PbZn₄Sn₃O₁₂ (P1), (011̄) surface; r²SCAN+rVV10; semilocal ionisation energy 7.70 eV; semilocal electron affinity 6.39 eV
half-Heusler ThRhSb, (100) surface; r²SCAN+rVV10; semilocal ionisation energy 4.03 eV; semilocal electron affinity 3.13 eV
Cu₂CdI₄ (I4̄2m), (101) surface; r²SCAN+rVV10; semilocal ionisation energy 5.34 eV; semilocal electron affinity 3.59 eV
PdSiI₄ (I4̄), (101) surface; r²SCAN+rVV10; semilocal ionisation energy 4.80 eV; semilocal electron affinity 3.65 eV